Crystal & Case & Functional & Result \\
\hline
second TS in the In-Sb bond-breaking reaction of the InSb model cluster InCl$_{2}$(H$_{2}$O)-SbH$_{2}$ with OH⁻(aq) & 3 further explicit waters, etchant at 1 mol/L, hydrolysis; at this point: H transfer & B3LYP-D4/C-PCM & In-Sb distance (bond to the leaving group) 4.512 Å; magnitude of the imaginary frequency 1275 cm-1 \\
the first intermediate in the aqueous oxidation of the In-Sb bond of InCl2(H2O)-SbH2 (a cluster model of InSb) by H2O2 & 3 further explicit waters, etchant at 1 mol/L, multistep oxidation; at this point: with the bond whole and no new group other than water on the metal after the oxidant has split & B3LYP-D4/C-PCM & In-Sb distance (bond to the leaving group) 2.804 Å \\